## MnFe2Pt in I4/mmm
r²SCAN results
field gradient Vzz (Pt): -18.5 ×10²¹ V/m²
field gradient's asymmetry (Pt): 0.00

## Pt4B in Ccce
r²SCAN results
field gradient Vzz (Pt): -9.73 ×10²¹ V/m²
field gradient's asymmetry (Pt): 0.81